Computed values

With PBEsol, we obtain for Ga2Al2P3Sb (Pm) an enthalpy of formation of -0.36 eV/atom. With LDA, we obtain for ordered Zr0.5Ti0.5Ge (No. 38) an enthalpy of formation of -0.61 eV/atom. With SCAN, we obtain for CSiO4 (No. 82) (remark: doubtful: it includes the strain energy of another functional's geometry) an enthalpy of formation of -2.03 eV/atom. Calculations on Au2AgLa3O6 (No. 12) with LAK (remark: doubtful: it includes the strain energy of another functional's geometry) yield an enthalpy of formation of -2.54 eV/atom. With PBEsol, we obtain for ordered In0.5Al0.5N (No. 156) an enthalpy of formation of -0.66 eV/atom. Calculations on CdSnO2 (No. 8) (Cm order with 33% unlike pairs) with MACE-MPA-0 (machine-learned potential) yield an enthalpy of formation of -1.26 eV/atom. With revPBE, we obtain for ordered Si0.25Ge0.75 (No. 160) (remark: doubtful: it includes the strain energy of another functional's geometry) an enthalpy of formation of 0.03 eV/atom. With PBE, we obtain for CdMnSeTe (Cm) (remark: doubtful: it includes the strain energy of another functional's geometry) an enthalpy of formation of -0.39 eV/atom. With PBEsol, we obtain for NbVO4 (No. 115) (remark: doubtful: it includes the strain energy of another functional's geometry) an enthalpy of formation of -2.53 eV/atom. Calculations on WTa2C3 (No. 139) with optB88-vdW (remark: doubtful: it includes the strain energy of another functional's geometry) yield an enthalpy of formation of -0.39 eV/atom. Calculations on GaTlSSe (No. 156) with PBE+D3 (remark: doubtful: it includes the strain energy of another functional's geometry) yield an enthalpy of formation of -0.38 eV/atom. Calculations on TaNbSe5 (Pmn21) with MACE-MPA-0+D3(BJ) (machine-learned potential) yield an enthalpy of formation of -0.37 eV/atom.